First-principles data

Ca$_2$HfSnO$_6$ in R3; HSE; calculated energy band gap: 5.33 eV
TaNbO$_5$ in Cc; r²SCANh; calculated energy band gap: 4.16 eV
Mg$_3$Te$_2$Br$_2$ in P-3m1; HSE; calculated energy band gap: 0.00 eV
KCuTe$_2$Se$_2$ in P2$_1$2$_1$2$_1$; HSE; calculated energy band gap: 1.42 eV
orthorhombic TiNiSi in Pnma; r²SCAN; calculated energy band gap: 0.00 eV
Bi4MnS7 in P-3m1; HSE; calculated energy band gap: 1.39 eV
Sc$_6$Ti$_2$O$_{13}$ in Amm2; DD-r²SCANH; calculated energy band gap: 6.06 eV
LiYCd$_2$Te$_4$ in P-3m1; G0W0 with spin-orbit coupling; calculated energy band gap: 1.89 eV